Computed values

SbB₂N₃ (P-6m2, #187), with the lattice vectors of AlB₂N₃ by LDA (remark: doubtful) => mean density of states in a window of roughly ±0.4 eV centred on E_F 0.272 states/eV per atom